Calculations on Ag3AsO3 (space group R3c) with rSCAN yield a computed smallest direct gap of 2.354 eV.